Computed values

formula & system & theory & electron affinity [eV] \\
\hline
SnGeBi4Te8 & two-dimensional (2D) nanosheet, isotropic in-plane strain of +1.2% & PBEsol & 4.50 \\
WS2 & two-dimensional (2D) nanosheet & PBEsol & 3.76 \\